Calculated properties

1. Ba1 Br1 F1 in P-6m2, keeping the BaFI lattice: r2SCAN mean distance to the closest neighbouring atom 2.951 angstrom, avg. NN distance at the Br site (12 neighbors) 3.673 angstrom
2. O4 P1 Sb1 in Cmcm: PBEsol conduction-band effective mass 0.68 m_e
3. Br1 Cd1 I5 K1 Sb1 in P1: PET-MAD-S 1.6+D3(BJ) (machine-learned potential) lowest zone-centre optic mode frequency (negative when imaginary) 21.24 cm-1
4. Cr3 Ta4 in P6/mmm, [0001] axis strained uniaxially by +3.6%: PET-OMat-S (machine-learned potential) V/N 16 A^3/atom